DFT results

SrCdO2 (R-3m) by DFT-PBEsol (remark: doubtful) → hole mass (harmonic mean over directions) 0.971 m_e